Within r²SCAN+rVV10, TiGeSi₂O₈ (P-4m2) is found to have a m*_DOS,e of 3.27 mₑ, an electron effective mass in the lightest direction of 2.33 mₑ, an effective electron mass mn* in the direction of largest mass of 20.2 mₑ, a vertical energy gap from the conduction band edge to the next band up of 0.49 eV, a m*_DOS,h of 5.56 mₑ and a minimum eigenvalue of the hole effective-mass tensor of 3.53 mₑ.

Within r²SCAN+rVV10, CaHgO₂ (R-3m) is found to have a m*_DOS,e of 0.92 mₑ, an electron effective mass in the lightest direction of 0.42 mₑ, an effective electron mass mn* in the direction of largest mass of 0.90 mₑ, a vertical energy gap from the conduction band edge to the next band up of 3.85 eV, a m*_DOS,h of 2.76 mₑ and a minimum eigenvalue of the hole effective-mass tensor of 0.91 mₑ.

CdBr2 (R-3m) was studied in r²SCAN+D4, where its m*_DOS,e equals 0.30 mₑ, its smallest splitting between the lowest and next conduction bands near the conduction band minimum equals 0.94 eV, its electron effective mass in the lightest direction equals 0.29 mₑ, its effective electron mass mn* in the direction of largest mass equals 0.33 mₑ, its vertical energy gap from the conduction band edge to the next band up equals 1.14 eV and its m*_DOS,h equals 11.26 mₑ.

Within r²SCAN+rVV10, HfCl₂F₂ (I4/mmm) is found to have a m*_DOS,e of 2.79 mₑ, an electron effective mass in the lightest direction of 0.78 mₑ, a vertical energy gap from the conduction band edge to the next band up of 0.79 eV, a m*_DOS,h of 4.78 mₑ, a minimum eigenvalue of the hole effective-mass tensor of 1.29 mₑ and a hole effective mass in the heaviest direction of 2.97 mₑ.

Within r²SCAN+rVV10, HgThV₂O₈ (I-4m2) is found to have a m*_DOS,e of 1.58 mₑ, an electron effective mass in the lightest direction of 1.01 mₑ, an effective electron mass mn* in the direction of largest mass of 2.15 mₑ, a vertical energy gap from the conduction band edge to the next band up of 0.46 eV, a m*_DOS,h of 17.13 mₑ and a minimum eigenvalue of the hole effective-mass tensor of 7.14 mₑ.

Ag₂MgF₄ (I4/mmm) was studied in r²SCAN, where its m*_DOS,e equals 0.50 mₑ, its electron effective mass in the lightest direction equals 0.47 mₑ, its effective electron mass mn* in the direction of largest mass equals 0.52 mₑ, its vertical energy gap from the conduction band edge to the next band up equals 4.32 eV, its m*_DOS,h equals 20.91 mₑ and its minimum eigenvalue of the hole effective-mass tensor equals 5.33 mₑ.

CaIn₂O₂Cl₄ (C2/m) was studied in r²SCAN, where its m*_DOS,e equals 0.46 mₑ, its electron effective mass in the lightest direction equals 0.38 mₑ, its effective electron mass mn* in the direction of largest mass equals 0.57 mₑ, its vertical energy gap from the conduction band edge to the next band up equals 1.88 eV, its m*_DOS,h equals 26.48 mₑ and its minimum eigenvalue of the hole effective-mass tensor equals 8.59 mₑ.

Within r²SCAN+rVV10, BiCdO₂Cl (P2₁/m) is found to have a m*_DOS,e of 0.72 mₑ, an electron effective mass in the lightest direction of 0.46 mₑ, an effective electron mass mn* in the direction of largest mass of 0.96 mₑ, a vertical energy gap from the conduction band edge to the next band up of 0.96 eV, a m*_DOS,h of 3.66 mₑ and a minimum eigenvalue of the hole effective-mass tensor of 1.77 mₑ.

Within r²SCAN+rVV10, PbInF₇ (P2₁) is found to have a m*_DOS,e of 0.48 mₑ, an electron effective mass in the lightest direction of 0.47 mₑ, an effective electron mass mn* in the direction of largest mass of 0.51 mₑ, a vertical energy gap from the conduction band edge to the next band up of 1.81 eV, a m*_DOS,h of 15.16 mₑ and a minimum eigenvalue of the hole effective-mass tensor of 13.06 mₑ.

sodium hexafluoroplumbate(IV) (P-31m) was studied in r²SCAN+rVV10, where its m*_DOS,e equals 0.86 mₑ, its electron effective mass in the lightest direction equals 0.86 mₑ, its effective electron mass mn* in the direction of largest mass equals 0.90 mₑ, its vertical energy gap from the conduction band edge to the next band up equals 5.00 eV, its m*_DOS,h equals 24.90 mₑ and its minimum eigenvalue of the hole effective-mass tensor equals 9.61 mₑ.

Within r²SCAN+D4, tetragonal BiOCl (P4/nmm) is found to have a m*_DOS,e of 0.38 mₑ, a smallest splitting between the lowest and next conduction bands near the conduction band minimum of 0.45 eV, an electron effective mass in the lightest direction of 0.31 mₑ, an effective electron mass mn* in the direction of largest mass of 0.63 mₑ, a vertical energy gap from the conduction band edge to the next band up of 0.46 eV and a m*_DOS,h of 3.93 mₑ.

YInF6 (Amm2) was studied in r²SCAN+rVV10, where its m*_DOS,e equals 0.63 mₑ, its electron effective mass in the lightest direction equals 0.53 mₑ, its effective electron mass mn* in the direction of largest mass equals 0.81 mₑ, its vertical energy gap from the conduction band edge to the next band up equals 4.16 eV, its m*_DOS,h equals 10.08 mₑ and its minimum eigenvalue of the hole effective-mass tensor equals 5.75 mₑ.

BiICl₂ (P2₁/m) was studied in r²SCAN, where its m*_DOS,e equals 0.47 mₑ, its electron effective mass in the lightest direction equals 0.25 mₑ, its effective electron mass mn* in the direction of largest mass equals 1.37 mₑ, its vertical energy gap from the conduction band edge to the next band up equals 1.38 eV, its m*_DOS,h equals 5.23 mₑ and its minimum eigenvalue of the hole effective-mass tensor equals 1.48 mₑ.